Calculated properties

Q: What does HISS give for F on O's site in amorphous InGaZnO4 of low density (5.53 g/cm³) (mean over sites) (remark: a learned potential made the glass; not checked against measurements)?
A: The energy of the oxygen vacancy filling reaction with half a molecule of F<sub>2</sub> (defect charge 0 unfilled and +1 filled, Fermi level at the conduction band minimum, negative if favoured) is -4.40 eV and the energy of the oxygen vacancy filling reaction with half a molecule of F<sub>2</sub> (defect charge +2 unfilled and +1 filled, Fermi level at the conduction band minimum, negative if favoured) is -5.31 eV.